DFT results

MgCd2P2 (P-3m1) by HSE06 with spin-orbit coupling where it matters, averaged at 300 K → HSE06 mean hole effective mass m$_h$* 0.51 mₑ
Al2SiSe (I-42d) by HSE06 with spin-orbit coupling where it matters, averaged at 300 K, over all directions → HSE06 mean hole effective mass m$_h$* 0.61 mₑ
trigonal thallium fluoride (TlF) (No. 164) by HSE06 with spin-orbit coupling where it matters, averaged at 300 K, over all directions → HSE06 mean hole effective mass m$_h$* 2.76 mₑ
Cd(ClO4)2 (P-3m1) by HSE06 with spin-orbit coupling where it matters, averaged at 300 K, over all directions → HSE06 mean hole effective mass m$_h$* 10.10 mₑ
orthorhombic AlAsSeZn (No. 31) by HSE06 with spin-orbit coupling where it matters, averaged at 300 K, over all directions → HSE06 mean hole effective mass m$_h$* 0.48 mₑ
tetragonal Ba$_2$Br$_6$Fe$_4$O$_{10}$PbSr$_4$ (No. 115), carriers: holes by HSE06 with spin-orbit coupling where it matters, averaged at 300 K, over all directions (remark: without spin-orbit coupling) → HSE06 mean hole effective mass m$_h$* 0.39 mₑ
rhombohedral BC$_4$PSi$_4$ (No. 160) by HSE06 with spin-orbit coupling where it matters, averaged at 300 K, over all directions → HSE06 mean hole effective mass m$_h$* 0.73 mₑ
trigonal hafnium tungstate (HfW$_2$O$_8$) (No. 164) by HSE06 with spin-orbit coupling where it matters, averaged at 300 K, over all directions → HSE06 mean hole effective mass m$_h$* 4.63 mₑ
tetragonal TlSn$_2$Br$_5$ (thallium tin bromide) (No. 140), carriers: holes by HSE06 with spin-orbit coupling where it matters, averaged at 300 K → HSE06 mean hole effective mass m$_h$* 1.53 mₑ